Simulation summary

Formula; Symmetry; Case; Theory; Formation energy per atom [eV per atom]
calcite-type TiBO3; -; -; DFT (r2SCAN); -2.84
Sc3Os3Cu2Be; Imma; -; DFT (r2SCAN); -0.37
Cu2Li4Te3; I4/mmm; -; DFT (PBE); -0.64
SrEuNBr; P63mc; -; DFT (r2SCAN); -1.54
(SF2)(N3S3F3); P1; -; r²SCAN+rVV10; -0.56
Mo2Pd2Ag3Cl13; P-1; -; r²SCAN+U+rVV10; -0.84
Sn2InLi; P2_12_12_1; -; DFT (r2SCAN); -0.15
EuTiF6; Fm-3m; -; DFT (r2SCAN); -3.89
CuTl2SbSe3; P2_13; -; r²SCAN+rVV10; -0.30
LaBiSb4; P21/m; -; DFT (r2SCAN); -0.50
Ga4SiSe4; I-4; -; DFT (PBE); -0.48
CdAgTlSe2; P2/m; -; r²SCAN+rVV10; -0.44
TaLi3O4; Pmn2_1; -; hybrid DFT (HSE06); -2.55
orthorhombic AlLuO3; -; -; DFT (PBE); -3.25
GaCr6Ge; Pm-3; non-spin-polarized; DFT (r2SCAN); 0.11
CoSiO3; R-3; -; r²SCAN+U; -2.30